Calculated properties

K3AsO4 (I-42m) | r2SCAN meta-GGA | density: 2.86 g/cm³ | energy above competing phases: 54 meV/atom | cohesive energy: 3.92 eV/atom [lab value: K3AsO4 (phase not stated): density = 2.8 g/cm³ (298 K)]
Ca5Ac2 (I4/mmm) | r2SCAN meta-GGA | density: 3.52 g/cm³ | energy above competing phases: 7 meV/atom | cohesive energy: 2.49 eV/atom | states at Fermi level: 1.24 per eV per atom
KAg9Al2 (I4_1/amd) | r2SCAN meta-GGA | density: 7.64 g/cm³ | energy above competing phases: 49 meV/atom | cohesive energy: 2.83 eV/atom | states at Fermi level: 0.36 per eV per atom
rock-salt NaF (Fm-3m) | r²SCAN+rVV10 | density: 2.92 g/cm³ | energy above competing phases: -625 meV/atom | cohesive energy: 3.99 eV/atom [lab value: density = 2.78 g/cm³ (villiaumite), cohesive energy = 181.8 kcal/mol (experimental atomization energy per formula unit)]
Mg3BN3 (P63/mmc) | r²SCAN+rVV10 | density: 2.42 g/cm³ | energy above competing phases: 23 meV/atom | cohesive energy: 4.80 eV/atom [lab value: density = 2.39 g/cm³ (hexagonal, Mg3BN3(I), low-pressure phase)]
Nd2Fe15Al2 (R-3m) | r2SCAN meta-GGA | density: 7.18 g/cm³ | energy above competing phases: 102 meV/atom | states at Fermi level: 0.79 per eV per atom
Ta3O8 (Pmma) | r²SCANh | density: 7.59 g/cm³ | energy above competing phases: 118 meV/atom
TiFeGe (P-62m) | r2SCAN meta-GGA | density: 6.93 g/cm³ | energy above competing phases: 17 meV/atom | cohesive energy: 4.91 eV/atom | states at Fermi level: 0.51 per eV per atom